Calculated properties

compound & space group & case & method & remark & result \\
\hline
Ge1 O5 P1 V1 & P-1 & - & HSE06 hybrid DFT & - & volume 12.7 Å³/atom \\
Mg24 Ni7 O32 V1(100) surface & Pm-3m & - & r²SCAN+U & - & surface energy 1.11 J/m2 \\
B19 NbPt(100) surface & - & - & r2SCAN meta-GGA & - & work function 4.67 eV \\
LaMn2Ge2 & I4/mmm & - & r2SCAN meta-GGA & - & density 6.63 g/cm³; energy above competing phases -131 meV/atom; states at Fermi level 0.42 per eV per atom \\
Er1 N1 O4 & Aem2 & - & derived from HSE06, and from the study of self-trapping (r²SCAN+rVV10, with the carrier's self-interaction removed), with any spin-orbit correction & 4f levels left out & calculated band gap, with any spin-orbit shift, less the depth of the self-trapped hole's level 2.33 eV \\
Ge2 Hf3(301) surface & P4/mbm & - & DFT (PBEsol) & - & surface energy 2.16 J/m2 \\
Cd2Si2BiP3 & C2 & (10-1) surface & r²SCAN+rVV10 & - & surface energy 0.75 J/m2 \\
Ge1 K4 Se4 & P-43n & - & r²SCAN+rVV10 & - & bulk modulus 22 GPa \\